Calculated properties

Q: What does G0W0@ωB97X-D3(BJ)//ωB97X-D3(BJ) give for gaseous POCl3 (name: phosphoryl chloride) (remark: not checked against measurements)?
A: The negative of the energy of occupied level 9 relative to vacuum, counted from the highest, degenerate levels grouped is 26.4 eV, the negative of the energy of occupied level 10 relative to vacuum, counted from the highest, degenerate levels grouped is 28.1 eV and the negative of the energy of occupied level 11 relative to vacuum, counted from the highest, degenerate levels grouped is 31.6 eV.